hybrid DFT (HSE06) run on tetragonal BeAg2SnS4 in #121 finished: calculated E_g^dir = 1.492 eV
DFT (r2SCAN) run on rhombohedral CsNa2P in #160 finished: ΔE_f = -0.39 eV per atom
DFT (PBEsol) run on tetragonal Ir2PdZn5 in #139 finished: density = 12.58 g cm⁻³, avg. NN distance r_NN = 2.628 Å, cell parameter a = 5.567 Å, unit cell dimension c = 6.966 Å, mean distance d_avg of the 12 nearest atoms from the Pd site = 2.680 Å
PET-OMAD-S (machine-learned potential) run on scheelite-type NaO4I in #88, (001) in-plane biaxial strain of +1%, no out-of-plane cell relaxation finished: E_strain = 0.600 meV per atom, average in-plane normal stress (+ tensile, − compressive) = 0.640 GPa
DFT (PBEsol) run on CdSnP2 chalcopyrite, [110], [001] shear strain component = +5.4% (remark: doubtful: the gap is so narrow that the bands may be inverted) finished: reciprocal of the direction-averaged inverse hole effective mass = 0.076 mₑ
rVV10 run on monoclinic C2MgN2Se2 in #14, at p = 1.5 GPa finished: reciprocal of the direction-averaged inverse hole effective mass = 0.821 mₑ
HSE12s run on trigonal In3Ag2Co2Sb3 in #156, at p = 4 GPa finished: calculated band gap = 0.00 eV
BEEF-vdW run on orthorhombic CoNiPt2 in #25 finished: calculated band gap = 0.00 eV
HISS run on MoPtAu in Cmmm finished: calculated band gap = 0.00 eV
DFT (r2SCAN) run on tetragonal WIr8 in #139 (remark: without LO-TO splitting) finished: maximum zone-center phonon frequency (no LO-TO splitting) = 203 cm^-1
hybrid DFT (HSE06) run on tetragonal La2YO2 in #139 finished: ΔE_f = -2.19 eV per atom
HISS run on FeCl2 in P21 (remark: not the ground state) finished: calculated band gap = 4.67 eV